First-principles data

r2SCAN+rVV10 run on low-cristobalite SiO2(101) (single-silanol coverage: 4.9 nm⁻²), band of the rock of CH2 bonded to C and Zn (mixed with the rock of CH3 bonded to C; one mode per cell) at the reacting site after the step Hf-O-H* + ZnEt2 → Hf-O-ZnEt* + C2H6 (earlier: HfCl4 binds at O-H and loses Cl as HCl, then H2O replaces the grafted group's Cl with OH, releasing HCl (three times)), computational cell 1.6 nm² in area (remark: not checked against measurements; the product may have lower forms) finished: IR intensity per cell from the dynamic dipole normal to the surface = 7.6 km/mol